Computed values

According to r²SCAN, an O atom (bonded to 3 Ga; 3.54 Å from the defect) at an O vacancy (charge 0; the missing O was bonded to 2 Ga and 1 Zn; nearest metals Zn at 1.3 Å, Ga at 1.5 Å, Ga at 2.9 Å, Ga at 3.2 Å and Ga at 3.3 Å) in amorphous oxide with a metal composition of In:Ga:Zn = 1:4:1 (remark: such values missed their lab check; a learned potential made the glass) has a quadrupole coupling C_Q of ¹⁷O of 5.27 MHz and a field-gradient asymmetry η of 0.14.
At the HSE06 level, a calcium substitutional on yttrium adjacent to a nitrogen substitutional on oxygen in cubic yttria (space group Ia-3) (charge -1, spin 1/2, on the Y site with 6 O at a mean 2.28 Å, about C1 symmetry, nucleus: O with 3 Y at 2.21 to 2.27 Å and 1 Ca at 2.38 Å, 3.05 Å from the atom with the most spin) shows an isotropic ¹⁷O hyperfine coupling a of -3.90 MHz, an axial ¹⁷O hyperfine coupling b (A∥ = a + 2b) of -2.76 MHz, a quadrupole coupling eQVzz/h of ¹⁷O of -1.14 MHz, a field-gradient asymmetry η of 0.58, a net spin on the atom (in its Voronoi cell) of 0.015 electrons and a net s spin on the atom (in its PAW sphere) of 0.001 electrons.
According to HSE06-D3(BJ)//r²SCAN+rVV10, the reaction In* + 3 F* + 2 iPrOH(g) → In vacancy + InF(OiPr)2(g) + 2 HF(g) at a top In atom (originally bonded to 6 F) on InF3 surface with (01-12) orientation (1.17 nm² supercell) (remark: r2SCAN+rVV10 missed its lab check on which materials etch) has an overall reaction energy per atom removed of 5.28 eV.
At the DD-PBE0 on HSE06 geometries level, an indium substitutional in cubic diamond (carbon) (charge +1, spin 1, about C3v symmetry, nucleus: C with 4 C at 1.52 to 1.55 Å, 2.28 Å from the atom with the most spin, mean of 6 alike) shows an isotropic ¹³C hyperfine coupling a of 11.0 MHz, an axial ¹³C hyperfine coupling b (A∥ = a + 2b) of 2.77 MHz and a net spin on the atom (in its Voronoi cell) of 0.039 electrons.
According to rev-vdW-DF2, Mo–ligand bond breaking in Mo(N(CH3)2)3* to form Mo(N(CH3)2)2* and N(CH3)2* on the Si-terminated Mo5Si3(110) slab (remark: this method puts whole depositions too far uphill) has a reaction energy (each species adsorbed separately) of -1.16 eV.
At the r²SCAN+rVV10 level, the band of the C-H stretch of CH3 bonded to N (one mode per cell) at the reacting site after the step Hf(NMe2)4 → Hf(NMe2)3* + NMe2* on clean GaN(10-10) slab (1.0 nm² surface cell) (remark: not checked against measurements; the product may have lower forms) shows an infrared intensity (per cell, field normal to the surface) of 0.0 km/mol.
At the ωB97X-D3(BJ) level, Sc(OH)2Br + H2O → Sc(OH)3 + HBr (gas-phase protonolysis) (remark: a structure keeps a stray imaginary mode) shows a reaction entropy at 298 K and 1 bar of -4.6 J/(mol K) and a zero-point contribution to the reaction enthalpy of -10.7 kJ/mol.
At the PBEsol on HSE06 geometries level, a cadmium substitutional on germanium in argutite (germania) (charge -1, spin 1/2, about D2h symmetry, nucleus: Cd with 6 O at 2.07 to 2.11 Å, part of the defect and with the most spin) (remark: the isotropic part lacks core polarization) shows an isotropic ¹¹¹Cd hyperfine coupling a of 187 MHz and an axial ¹¹¹Cd hyperfine coupling b (A∥ = a + 2b) of 82.8 MHz.